Computed values

crystal  case  method  remark  E<sub>B</sub>(C 1s) (adsorbate-free surface E<sub>vac</sub> = 0, calibrated to one experimental line) [eV]
hydroxylated monoclinic ZrO<sub>2</sub> (-111) facet with 4.5 μ-OH groups per nm²  C atom (bonded to 2 H, C and Si) of intact adsorbed Si(nPr)(OMe)3, coverage 0.75 per nm²  r2SCAN ΔSCF on r2SCAN+rVV10 geometries  its lab check passed, but had no case like this; a bond of the surface opens  289.18